First-principles data

Formula & System & Theory & Remark & Result \\
\hline
the reaction IrCp(CO)2* → Ir(cyclo[CCHCHCHCH])(CO)2* + H* on Ir(111) precovered with 5.6 CO per nm² & 1.61 nm² cell & RPBE//rev-vdW-DF2 & - & transition-state level on the energy profile, with the gas-phase reactant as zero 1.14 eV; transition-state destabilisation relative to the clean surface, both energies referenced to the gas (positive = less stable) 1.82 eV \\
reaction Al(hfac)(CH3)2* → Al(hfac)(CH3)* + CH3* on Rh(111) & hfac: hexafluoroacetylacetonate & RPBE//rev-vdW-DF2 & - & transition-state level on the energy profile, with the gas-phase reactant as zero 0.35 eV \\
reaction Ru(chd)(CO)3* → Ru(CO)3* + chd* on Ru(10-15) precovered with 11.8 H per nm² & 1.69 nm² cell, chd: 1,3-cyclohexadiene & optB88-vdW//rev-vdW-DF2 & the same calculation in rev-vdW-DF2 missed its lab check on clean surfaces' barriers; DFT didn't follow the whole path & transition-state level on the energy profile, with the gas-phase reactant as zero -0.88 eV \\
the reaction SiH3CH3* → SiH2CH3* + H* on Si-terminated tetragonal WSi2(112) precovered with 6.4 Br per nm² & 1.24 nm² cell & optB88-vdW//rev-vdW-DF2 & the same calculation in rev-vdW-DF2 missed its lab check on clean surfaces' barriers; the layer has a lower arrangement that the search missed; the surface itself rearranges & transition-state level on the energy profile, with the gas-phase reactant as zero 0.67 eV \\
dissociation of adsorbed SiHCl$_3$ into SiCl$_3$* and H* on Si-terminated Mo$_3$Si(110) bearing 3.7 N(CH$_3$)$_2$ per nm² & 1.35 nm² of surface per periodic cell & rev-vdW-DF2 & this method missed its lab check on clean surfaces' barriers; the layer rearranges into a higher form than its reference, and a lower one may exist; the search may have missed a lower arrangement of the layer; any barrier to entering the layer is left out & transition-state level on the energy profile, with the gas-phase reactant as zero 0.26 eV \\
CH$_3$CH(CH$_3$)OH* → CH$_3$CH(CH$_2$)OH* + H* on Mo(110) precovered with 3.6 PF$_3$/nm² & 1.12 nm² of surface per periodic cell & RPBE//rev-vdW-DF2 & any barrier to entering the layer is left out & transition-state level on the energy profile, with the gas-phase reactant as zero 0.74 eV \\
TiSi$_2$(111) surface reaction SiH$_2$I$_2$* → SiHI$_2$* + H* (C54 structure, Si-terminated slab, 10.3 at./nm² of preadsorbed Cl) & 1.36 nm² of surface per periodic cell & optB88-vdW//rev-vdW-DF2 & the same calculation in rev-vdW-DF2 missed its lab check on clean surfaces' barriers; the layer has a lower arrangement that the search missed; the surface itself rearranges; counts from the reactant's rearranged layer; may include a further rebuilding of the surface; the barrier may be too low, as DFT didn't follow the whole path & transition-state level on the energy profile, with the gas-phase reactant as zero 1.02 eV \\
the reaction Ni(tmeda)Cl2* → Ni(tmeda)Cl* + Cl* on Al/Ni-terminated NiAl(110) precovered with 5.5 C2H5 per nm² & 1.64 nm² cell, tmeda: tetramethylethylenediamine & rev-vdW-DF2 & this method missed its lab check on clean surfaces' barriers; the layer has a lower arrangement that the search missed; the saddle has no imaginary mode on a rigid slab; the layer rearranges into a higher form than its reference, and a lower one may exist; the search may have missed a lower arrangement of the layer; any barrier to entering the layer is left out & transition-state level on the energy profile, with the gas-phase reactant as zero -0.52 eV \\